First-principles data

W(110) (clean) vs. a-SiO2 (4.1 OH nm⁻²), initial uptake of HfCl4 after the inhibitor 1,3-dimethylimidazol-2-ylidene (100 Pa; a layer with a one-molecule gap in each cell wherever it stays, which leaves SiO2 with none), precursor partial pressure 10 Pa
functional: transition-state theory on rev-vdW-DF2//r²SCAN+rVV10 (no better than guessing on published processes)
remark: this method missed its lab check on sticking probabilities; first steps on ideal surfaces, not a film's selectivity; one patch of a glass that a learned potential made; the slab has a lower form; this approach missed its lab check on selectivity; uptake on SiO2 may be too high; uptake on W(110) may be too high
log10 of the uptake rate on W(110) over that on SiO2 (150 °C): 0.1
log10 of the uptake rate on W(110) over that on SiO2 (250 °C): 0.4
log10 of the uptake rate on W(110) over that on SiO2 (350 °C): 0.3